Crystal & Case & Theory & Remark & log10 of the relative uptake rate on Co(0001) versus SiO2 at 150 °C & log10 of the relative uptake rate on Co(0001) versus SiO2 at 250 °C & log10 of the relative uptake rate on Co(0001) versus SiO2 at 350 °C \\
\hline
bare Co(0001) versus amorphous SiO2 with 4.1 OH per nm² & initial uptake of dicarbonyl(cyclopentadienyl)(ethyl)ruthenium with no inhibitor, precursor at 10 Pa & transition-state theory on rev-vdW-DF2//r2SCAN+rVV10 (no better than guessing on published processes) & this method missed its lab check on sticking probabilities; first steps on ideal surfaces, not a film's selectivity; one patch of a glass that a learned potential made; the slab has a lower form; this approach missed its lab check on selectivity; uptake on Co(0001) may be too high; uptake on SiO2 is rough & 6.7 & 6.4 & 6.2 \\